* Ga7Hg4InO16 (space group C2/m, #12): r2SCAN+rVV10 V/N 11.9 A^3/atom
* Mg2Si2Th (space group P4/mmm, #123): r²SCAN V/N 20.7 A^3/atom
* CaSb (space group P6_3/mmc, #194): r²SCAN V/N 32.3 A^3/atom
* B2Co7Fe8 (space group P4/mbm, #127): r²SCAN V/N 10.8 A^3/atom